A Pb-on-Ga substitution (site 2 of 2) in gamma-gallium monoselenide [No. 160] (site fraction 1/14) was studied in r²SCAN-L (remark: doubtful: it includes the strain energy of another functional's geometry), where its substitutional energy equals 1.74 eV.

A 2D slab of AuCoF6 [No. 2] (3-layer slab) was studied in rMS-RPBEl, where its largest local magnetic moment (spin contribution) equals 3.085 Bohr magnetons.

A Br-on-Se substitution in MgAl2Se4 [No. 121] (site fraction 1/20) was studied in GGA-PBEsol, where its substitutional energy equals 1.30 eV.

Within r²SCAN, cadmium metastannate (CdSnO3) [No. 11] is found to have a formation energy per atom of -1.54 eV atom⁻¹.

Within HSE06+D3(BJ), a neutral Sn-site vacancy (site 2 of 2) in Zr2Sn3S10 [No. 164] (45-site supercell) is found to have a computed widest band gap in the vicinity of the Fermi level of 0.695 eV and a computed HOMO-LUMO gap of 0.695 eV.

A Ru-on-Fe substitution in FePt2Sn4 [No. 2] (site fraction 1/4) was studied in r²SCAN, where its substitutional energy equals -0.02 eV.

Within mBEEF, Y5Au4Al [P4/mmm] (remark: doubtful: it includes the strain energy of another functional's geometry) is found to have a formation energy per atom of -0.93 eV atom⁻¹.

A neutral Pd vacancy in PdAgS4 [P2/c] (24-atom cell) was studied in HSE (remark: doubtful: the cell's symmetry or starting geometry may have kept it from a lower structure), where its electronic density of states near the Fermi level (within about 0.4 eV) equals 0.374 states/eV per atom.